1. atomic F on the Si-terminated tetragonal MoSi2(112) surface, the most weakly bound atom of an adsorbed layer of 9.7 F atoms/nm² (8 per cell), with the others left on the surface, most stable site: rev-vdW-DF2 largest atomic displacement in the host lattice caused by all the cell's fluorine atoms together 1.05 angstrom, elastic energy stored in the cell's host lattice by all its fluorine atoms 3.91 eV
2. atomic C on ferromagnetic Co(0001) facets, 2.1 C atoms/nm², most stable site: rev-vdW-DF2 Δr_max (host atoms) 0.08 angstrom, host-lattice strain energy 0.11 eV
3. interstitial N in the subsurface of Sc-terminated ScSi(010), axes c < a < b, the most weakly bound atom of an adsorbed layer of 10.3 N atoms/nm² (6 per cell), with the others left on the surface, most stable site 2.15 to 4.3 Å deep: rev-vdW-DF2 (remark: a host atom moved far off its site) largest atomic displacement in the host lattice caused by all the cell's nitrogen atoms together 1.95 angstrom, elastic energy stored in the cell's host lattice by all its nitrogen atoms 5.40 eV
4. subsurface interstitial S in stepped Ru(10-15), 1.0 S atoms/nm², most stable site up to 2.15 Å deep: rev-vdW-DF2 (remark: a host atom moved far off its site; metastable, as a structure with a displaced host atom lies lower) Δr_max (host atoms) 1.49 angstrom, host-lattice strain energy 3.13 eV
5. atomic N on the stepped Ir(211) surface, the most weakly bound atom of an adsorbed layer of 9.6 N atoms/nm² (7 per cell), with the others left on the surface, most stable site: rev-vdW-DF2 (remark: metastable, as a structure with two adatoms bonded lies lower) largest atomic displacement in the host lattice caused by all the cell's nitrogen atoms together 0.47 angstrom, elastic energy stored in the cell's host lattice by all its nitrogen atoms 1.97 eV
6. transition state for diffusion of C into the Si-terminated MnP-type RhSi(011) surface, axes b < a < c, 1.3 C atoms/nm², between its most stable site up to 2.15 Å deep and that 2.15 to 4.3 Å deep: rev-vdW-DF2 Δr_max (host atoms) 0.27 angstrom, host-lattice strain energy 0.58 eV
7. interstitially dissolved F in the subsurface region of CoSi2(110) terminated by Co and Si, the most weakly bound atom of an adsorbed layer of 4.9 F atoms/nm² (4 per cell), with the others left on the surface, most stable site 2.15 to 4.3 Å deep: rev-vdW-DF2 (remark: metastable, as a structure with another adatom moved lies lower) largest atomic displacement in the host lattice caused by all the cell's fluorine atoms together 1.17 angstrom, elastic energy stored in the cell's host lattice by all its fluorine atoms 3.49 eV